- Ti2F13 (No. 2): r²SCAN+rVV10 average Bader charge of Ti 2.49 e, average Bader charge of F -0.38 e
- Tb3Ir2Ge3 (No. 63): r2SCAN resistivity–mean free path product along the worst axis 35.0 ×10⁻¹⁶ Ω m²
- Sc2AuC (No. 194): r2SCAN K0 112 GPa
- Sr2MoO5 (No. 12): r2SCAN per-atom electron population of the occupied Mo(4d) states 3.4, molybdenum 4d band centre (filled states only, valence band top at zero) -5.30 eV, per-atom electron population of the occupied O(2p) states 5.0, oxygen 2p band centre (filled states only, valence band top at zero) -3.01 eV
- C16H11N3 (P-1): r²SCAN+rVV10 shifted to the HSE06 gap calculated onset–gap separation (E_onset − E_gap) 0.05 eV, photon energy at which the direct absorption coefficient reaches 10 μm⁻¹ 2.84 eV, direct contribution to the absorption coefficient at 589 nm 0.00 per μm, theoretical maximum power conversion efficiency of a 0.5 μm thick solar cell from direct absorption 10.2 %
- ZnIn2TeS3 (No. 1): r²SCAN+rVV10 elastic constant C11 52.7 GPa, elastic constant C12 35.2 GPa, elastic constant C13 32.0 GPa, elastic constant C22 55.5 GPa, elastic constant C23 32.0 GPa, elastic constant C33 58.2 GPa
- C5H11CuN3O3 (No. 2): r²SCAN+rVV10 ΔEf -0.32 eV per atom
- Cs2Y2NpS6 (C2/m): r²SCAN+rVV10 ΔEf -2.10 eV per atom